We ran rVV10 on a neutral missing O atom (v<sub>O</sub>) (site 1 of 3) in orthorhombic BiNO<sub>4</sub> [Aem2] (48-atom cell, from the pure elements) and found that its E<sub>form</sub> is 3.72 eV.